DFT results

- AlNiTe2Br2 (P-1): PBEsol+DMFT largest screened d-shell local moment in the paramagnetic phase 0.222 μ_B, largest equal-time local magnetic moment of any d shell 0.979 μ_B, m*/m$_{band}$ 1.521
- CrTa2NbC4 (R3m), Hf substituting for Nb, 1 in 4: PBEsol+DMFT largest screened d-shell local moment in the paramagnetic phase 1.577 μ_B, largest equal-time local magnetic moment of any d shell 2.375 μ_B
- β-MnO$_{2}$, neutral O$_{\mathrm{i}}$, supercell of 24 atoms: PBEsol+DMFT largest screened d-shell local moment in the paramagnetic phase 2.806 μ_B, largest equal-time local magnetic moment of any d shell 3.038 μ_B
- CuMn4GaSe8 (I-4m2), neutral Se vacancy (next to 1 Ga and 3 Mn), 28-atom cell: PBEsol+DMFT largest screened d-shell local moment in the paramagnetic phase 4.059 μ_B, largest equal-time local magnetic moment of any d shell 4.160 μ_B
- IrRuMgGe (F$\bar{4}$3m, cubic), neutral Ru$_{\mathrm{Ir}}$, supercell of 32 atoms: PBEsol+DMFT largest screened d-shell local moment in the paramagnetic phase 0.115 μ_B, largest equal-time local magnetic moment of any d shell 1.380 μ_B
- WZn$_{2}$MnO$_{6}$ (R3, rhombohedral), neutral F$_{\mathrm{i}}$, supercell of 40 atoms: PBEsol+DMFT (remark: not the ground state) largest screened d-shell local moment in the paramagnetic phase 4.826 μ_B, largest equal-time local magnetic moment of any d shell 4.844 μ_B
- Cr$_{6}$MgP$_{4}$ (P$\bar{6}$m2, hexagonal), neutral V$_{\mathrm{Cr}}$ (4-fold site), supercell of 33 atoms: PBEsol+DMFT largest screened d-shell local moment in the paramagnetic phase 0.624 μ_B, largest equal-time local magnetic moment of any d shell 2.062 μ_B
- CdCrO$_{6}$I (P312, trigonal): PBEsol+DMFT (remark: not the ground state) largest screened d-shell local moment in the paramagnetic phase 2.905 μ_B, largest equal-time local magnetic moment of any d shell 3.061 μ_B
- Mn3Al9Si (P63/mmc): PBEsol+DMFT largest screened d-shell local moment in the paramagnetic phase 0.846 μ_B, largest equal-time local magnetic moment of any d shell 2.063 μ_B
- Ir2Rh (P-3m1): PBEsol+DMFT largest screened d-shell local moment in the paramagnetic phase 0.095 μ_B, largest equal-time local magnetic moment of any d shell 1.289 μ_B, m*/m$_{band}$ 1.071
- W2B (I4/mcm), Fe substituting for W, 6.25% Fe: PBEsol+DMFT largest screened d-shell local moment in the paramagnetic phase 0.886 μ_B, largest equal-time local magnetic moment of any d shell 1.991 μ_B
- V$_{5}$S$_{8}$ (C2/m, monoclinic), P$_{\mathrm{V}}$ (site 1 of 3), 20% P doping: PBEsol+DMFT largest screened d-shell local moment in the paramagnetic phase 1.342 μ_B, largest equal-time local magnetic moment of any d shell 2.147 μ_B
- GaCoLa$_{3}$S$_{7}$ (P6$_{3}$, hexagonal), neutral V$_{\mathrm{S}}$ (site 3 of 3), supercell of 24 atoms: PBEsol+DMFT largest screened d-shell local moment in the paramagnetic phase 1.540 μ_B, largest equal-time local magnetic moment of any d shell 1.773 μ_B
- CrKSeTe (R3m, rhombohedral), neutral V$_{\mathrm{Te}}$, supercell of 28 atoms: PBEsol+DMFT largest screened d-shell local moment in the paramagnetic phase 3.917 μ_B, largest equal-time local magnetic moment of any d shell 4.043 μ_B
- Ti$_{2}$NiO$_{5}$ (Cmcm, orthorhombic): PBEsol+DMFT largest screened d-shell local moment in the paramagnetic phase 1.853 μ_B, largest equal-time local magnetic moment of any d shell 1.897 μ_B
- LiCa2RuO6 (P21/c), neutral Ca vacancy, 40-atom cell: PBEsol+DMFT largest screened d-shell local moment in the paramagnetic phase 0.417 μ_B, largest equal-time local magnetic moment of any d shell 1.722 μ_B
- PbCoRuO$_{6}$ (P312, trigonal): PBEsol+DMFT largest screened d-shell local moment in the paramagnetic phase 1.159 μ_B, largest equal-time local magnetic moment of any d shell 1.981 μ_B
- MnKTe$_{2}$ (I$\bar{4}$m2, tetragonal): PBEsol+DMFT largest screened d-shell local moment in the paramagnetic phase 3.783 μ_B, largest equal-time local magnetic moment of any d shell 3.922 μ_B
- Co$_{4}$CaAs$_{2}$(001) surface (P4$_{2}$/mnm, tetragonal), t$_{film}$ = 9.0 Å: PBEsol+DMFT largest screened d-shell local moment in the paramagnetic phase 1.096 μ_B, largest equal-time local magnetic moment of any d shell 1.668 μ_B, m*/m$_{band}$ 2.489
- IrCo2 (C2/m), (001) surface, 11.6 Å film: PBEsol+DMFT largest screened d-shell local moment in the paramagnetic phase 1.036 μ_B, largest equal-time local magnetic moment of any d shell 1.726 μ_B, m*/m$_{band}$ 2.245
- CoIr$_{4}$La$_{2}$As$_{3}$ (P$\bar{4}$m2, tetragonal), neutral As$_{\mathrm{Ir}}$ (site 1 of 3), supercell of 30 atoms: PBEsol+DMFT largest screened d-shell local moment in the paramagnetic phase 1.369 μ_B, largest equal-time local magnetic moment of any d shell 1.786 μ_B
- BaMnZnSe3 (Cmcm), S substituting for Se (6-fold site), 1 in 18: PBEsol+DMFT (remark: not the ground state) largest screened d-shell local moment in the paramagnetic phase 4.830 μ_B, largest equal-time local magnetic moment of any d shell 4.847 μ_B
- CoFeTaTi (F$\bar{4}$3m, cubic), neutral Ta$_{\mathrm{Co}}$, supercell of 32 atoms: PBEsol+DMFT largest screened d-shell local moment in the paramagnetic phase 0.822 μ_B, largest equal-time local magnetic moment of any d shell 1.763 μ_B
- SnMnMg (P4/nmm, tetragonal), Cd$_{\mathrm{Mg}}$, sublattice concentration 1/8: PBEsol+DMFT largest screened d-shell local moment in the paramagnetic phase 3.468 μ_B, largest equal-time local magnetic moment of any d shell 3.615 μ_B